r²SCAN predicts that interstitial N in CuAl2 in I4/mcm (most stable site, N next to 4 Al) has a minimum N-Al distance of 1.89 Å and a d(N–nearest ideal Al site) of 1.81 Å.
rev-vdW-DF2 predicts that ditungsten carbide in Pbcn (remark: not checked against measurements) has a ΔfH at T = 298 K within the harmonic approximation of -0.082 eV/atom.
ωB97M-V without VV10//ωB97X-D3(BJ) gives gaseous BS (name: boron monosulfide) (remark: not checked against measurements) a rotationally averaged electronic polarisability in the static limit of 5.22 Å³.
r²SCAN gives the Si-N pair (SiGa–NO) in beta-gallium oxide in C2/m (in its lowest form at each charge) (remark: the pair may not be bound; not checked against measurements) a V_rel (q = +1, EF = VBM) of -2.8 Å³ and a relaxation volume in charge state +1 with the Fermi level at the conduction band minimum of 4.4 Å³.
PBE0-D3(BJ)//ωB97X-D3(BJ) gives gaseous GeMeI (name: iodo(methyl)germanium) (remark: not checked against measurements) a VIE of 8.56 eV, an adiabatic ionisation energy of 8.32 eV and an EA_ad of 1.31 eV.
PBEsol on HSE06 geometries gives the H-Cl pair (H_i–Cl_O) in corundum (alumina) (charge +1, spin 1/2, about C1 symmetry, nucleus: O with 4 Al at 1.86 to 2.00 Å and 1 H at 2.04 Å, 2.04 Å from the atom with the most spin, mean of 2 alike) (remark: this charge is never the stable one) a ¹⁷O Fermi contact term of -38.5 MHz, an axial component of the ¹⁷O hyperfine tensor, (A∥ − A_iso)/2 of -10.3 MHz, a ¹⁷O quadrupole coupling constant of 2.00 MHz and a net spin within the atom's Voronoi cell of 0.060 electrons.
r2SCAN+rVV10 predicts that Pt single atom on free-standing 1L 1H-MoS2 with three S column vacancies about one ring (where it lands) (remark: this method missed its lab check) has an atom-to-midplane distance of the sheet of 1.69 Å.
B3LYP-D4/C-PCM gives the first intermediate in the aqueous cleavage of the Si-Si bond of Si(OSiH3)(SiH3)2-SiH3 (a cluster model of silicon under its native oxide) by F⁻ (3 further explicit waters, etchant at 1 mol/L, associative path; at this point: adduct) a Si(central)–Si(leaving) bond length of 2.350 Å, a length of the new Si-F bond of 1.952 Å and a ∠(new ligand–central atom–leaving group) of 88 °.
ωB97M-V//ωB97X-D3(BJ) predicts that gaseous YH(vinyl) (name: hydrido(vinyl)yttrium) (remark: not checked against measurements) has an EA_ad of 0.72 eV.
r²SCAN gives W on Cu's site in amorphous Cu50Ta50 (mean over sites) (remark: not checked against measurements; a learned potential made the glass; only 1 site gave a value; sites were chosen for an easy hop of the host's atom) an impurity–vacancy binding energy with a neighboring V_Cu (positive values mean attraction) of -0.12 eV and a vacancy exchange barrier with a neighboring Cu vacancy of 1.22 eV.
ωB97M-V//ωB97X-D3(BJ) predicts that gaseous GeH2Et2 (name: diethylgermane) (remark: not checked against measurements) has a VIE of 9.90 eV and an adiabatic ionisation energy of 8.95 eV.
harmonic transition-state theory on optB88-vdW//rev-vdW-DF2 predicts that the reaction MoO2I2* + H* → MoO2I* + HI* on the Mo(321) surface (remark: the same calculation in rev-vdW-DF2 missed its lab check on barriers; only an estimate, as no saddle converged) has a log10 k_fwd (s⁻¹ per site, unit coverages) at 200 °C of -10.8, a log10 k_fwd (s⁻¹ per site, unit coverages) at 300 °C of -6.5 and a log10 k_fwd (s⁻¹ per site, unit coverages) at 400 °C of -3.5.
r²SCAN gives L12 trinickel silicide (remark: not checked against measurements) a (ħω_p)² of 3.88 eV².
HSE predicts that interstitial Fe in diamond cubic Si in Fd-3m (charge +1, spin 3/2, about C3v symmetry, nucleus: Si with 4 Si at 2.33 to 2.39 Å and 1 Fe at 2.47 Å, 2.47 Å from the atom with the most spin) has a net spin within the atom's Voronoi cell of 0.011 electrons, a l = 0 projected spin population in the atom's PAW sphere of -0.002 electrons, a spin-up minus spin-down p occupation in the atom's PAW sphere of 0.003 electrons and a Nd↑ − Nd↓ in the atom's PAW sphere of 0.003 electrons.
HSE predicts that a Cr dopant on a Sc site (CrSc) in cubic scandium oxide (on the 8a site with 6 O neighbours at a mean 2.12 Å) has a closest chromium–oxygen distance, charge state +2 of 1.80 Å, an off-center displacement of Cr (charge state +2) of 0.02 Å, a closest chromium–oxygen distance, charge state +1 of 1.91 Å, an off-center displacement of Cr (charge state +1) of 0.00 Å, a closest chromium–oxygen distance, charge state 0 of 2.04 Å and an off-center displacement of Cr (charge state 0) of 0.00 Å.
B2GP-PLYP-D3(BJ)//ωB97X-D3(BJ) gives the gas-phase dissociative electron attachment e⁻ + SnMe2(OMe) → SnMe(OMe) + CH3⁻ (remark: not checked against measurements) a thermochemical threshold Eth(0 K) of 1.18 eV.
PBE0-D3(BJ) gives the gas-phase reaction SnMe3(vinyl) → SnMe3 + vinyl a d(Sn-C) to the leaving ligand in the reactant of 2.136 Å, a Σ(Wiberg-Mayer bond orders) to the leaving ligand of 0.85, a relaxed stretching force constant of the bond being broken of 221 N/m, an atoms-in-molecules (AIM) charge on the leaving ligand in the reactant of -0.44 e and a De to unrelaxed fragments of 346 kJ mol⁻¹.
LAK with a full core hole on r2SCAN geometries predicts that an O atom (neighbours Ga at 1.89 Å (which has 5 O), In at 2.16 Å (6 O), In at 2.26 Å (6 O), In at 2.33 Å (6 O)) in amorphous In-Ga-Zn oxide (In:Ga:Zn = 10:1:1) (defect-free, quenched sample 3, 1 eV broadening, energy scale calibrated to ZnO's measured peak) (remark: such values missed their lab check; a learned potential made the glass) has an O K-edge absorption onset at a cross section of 0.25 Mb of 531.78 eV, an intensity-weighted mean energy of the O K-edge absorption (528–548 eV) of 538.63 eV, an O K-edge XAS peak position (1st of 4 peaks) of 534.7 eV, an O K-edge NEXAFS peak energy (2nd peak out of 4) of 537.9 eV, a position of the 3rd of 4 oxygen K-edge X-ray absorption peaks of 541.1 eV and a position of the 4th of 4 absorption peaks at the O K edge of 545.4 eV.
PBE0-D3(BJ)//ωB97X-D3(BJ) gives the gas-phase dissociative electron attachment e⁻ + TeCl(NMe2) → TeCl⁻ + NMe2 (remark: not checked against measurements) a thermochemical threshold Eth(0 K) of -0.36 eV.
CCSD(T)//ωB97X-D3(BJ) gives the gas-phase bond fission of SiClI2 yielding SiClI + I (remark: not checked against measurements) a D_0 of 1.39 eV.
r2SCAN+rVV10 with PBEsol's Born charges and ε∞ gives rutile-structured TiO2 with 2 aluminum substituted for titanium and 1 missing oxygen atom per 8 formula units (lowest arrangement found, (101) film strained 50% of the way to the lattice of IrO2, space group P1, the ideal rutile cell's axes, single domain at 0 K and fixed strain) (remark: this method missed its lab check; undoped rutile TiO2 comes out much too soft) an out-of-plane εr between E = −1 and +1 MV/cm of 58.8, an out-of-plane induced polarization at 1 MV/cm (stiffer sense) of 5.01 μC/cm2 and an energy-storage density W at 1 MV/cm normal to the film in the stiffer sense of 2.45 J/cm³.
r²SCAN gives an In atom (bonded to 4 O and 1 H; to 6 O without the defect; 2.12 Å from the defect) at an O vacancy holding one H (charge +1; as H on metal; the missing O was bonded to 3 In; nearest metals In at 1.8 Å, In at 2.1 Å, In at 3.5 Å, In at 3.6 Å and In at 3.6 Å) in amorphous ternary oxide containing indium and zinc in a mole ratio of 2 to 1 (remark: such values missed their lab check, which had only other elements; a learned potential made the glass; includes a lasting rearrangement of the glass) a ¹¹⁵In NQCC (C_Q) of -213 MHz and an electric-field-gradient (EFG) asymmetry η of 0.82.
r2SCAN+rVV10//rev-vdW-DF2 predicts that the C6H6 adlayer on the Si-terminated (10-11) surface of hexagonal MoSi2 (1.07 nm² cell) (remark: not checked against measurements; a wider cell binds a lone adsorbate more strongly) has an integral adsorption energy per adsorbate at 0.9 nm⁻² (negative if bound) of -0.31 eV.
transition-state theory on optB88-vdW//r2SCAN+rVV10 gives HfCl4 adsorbed on a full inhibitor layer of trichloro(propyl)silane (bound by Si(nPr)Cl3 → SiC3H7* + 3 Cl*; 1.3 per nm²) on bare (110) face of tungsten (1.48 nm² cell, gas at 10 Pa) (remark: not checked against measurements; with estimated vibrations) a log10(θ) at adsorption-desorption equilibrium for the intact molecule, 250 °C, reactions ignored of -5.3.